{"compound": "bare C54-TiSi₂(001) substrate against an amorphous HfO₂ substrate with 6.7 × 10¹⁴ OH/cm²", "system": "initial uptake of MoO2Cl2 after the inhibitor pyridine (100 Pa; a layer with a one-molecule gap in each cell wherever it stays), p_precursor = 10 Pa", "method": "transition-state theory on rev-vdW-DF2//r2SCAN+rVV10 (no better than guessing on published processes)", "remark": "this method missed its lab check on sticking probabilities; first steps on ideal surfaces, not a film's selectivity; one patch of a glass that a learned potential made; the slab has a lower form; this approach missed its lab check on selectivity; uptake on TiSi2(001) is rough", "log10 of the uptake rate on TiSi₂(001) over that on HfO₂ at 250 °C": 0.0, "log10 of the uptake rate on TiSi₂(001) over that on HfO₂ at 400 °C": 0.1, "log10 of the uptake rate on TiSi₂(001) over that on HfO₂ at 550 °C": 0.4}